Calculated properties

Crystal & Space group & System & Functional & Result \\
\hline
Ru & - & (111)-oriented slab, ~11 Å thick, outermost Ru replaced by Co & DFT-PBE & density of states within about 0.2 eV of the Fermi level 1.205 states/eV per atom; spin polarisation near the Fermi level -18.70 %; largest spin moment on one atom 1.704 μB \\
PrNi$_{2}$B$_{2}$C & #139 & - & DFT-r2SCAN & density of states within about 0.2 eV of the Fermi level 0.514 states/eV per atom; spin polarisation near the Fermi level 34.39 %; largest spin moment on one atom 1.845 μB \\
B2 CoGa & #221 & (1 1 0) facet, film thickness 8.1 Å & DFT-PBE & density of states within about 0.2 eV of the Fermi level 0.809 states/eV per atom \\
Zr-Ti compound ZrTi & #164 & - & DFT-PBEsol & density of states within about 0.2 eV of the Fermi level 1.046 states/eV per atom; mean Fermi velocity 2.485 10⁵ m/s \\
barium copper arsenide BaCu$_{2}$As$_{2}$ & #139 & - & DFT-PBE & density of states within about 0.2 eV of the Fermi level 0.440 states/eV per atom \\
Zr2N & P42/mnm & (001) surface, 8.2 Å film & r2SCAN+rVV10 & density of states within about 0.2 eV of the Fermi level 0.772 states/eV per atom \\
Fe-Ni compound Fe$_{2}$Ni & #164 & - & DFT-PBEsol & density of states within about 0.2 eV of the Fermi level 1.224 states/eV per atom; mean Fermi velocity 2.600 10⁵ m/s; spin polarisation near the Fermi level -63.60 %; largest spin moment on one atom 2.511 μB \\
W$_{2}$MoGe$_{2}$Si$_{4}$ & #42 & - & DFT-PBEsol & density of states within about 0.2 eV of the Fermi level 0.123 states/eV per atom; shear modulus (Hill average) 181.9 GPa; Young's modulus (Hill average) 425.2 GPa; Poisson's ratio (Hill average) 0.169; longitudinal speed of sound in a polycrystal 6.894 km/s; transverse speed of sound in a polycrystal 4.352 km/s \\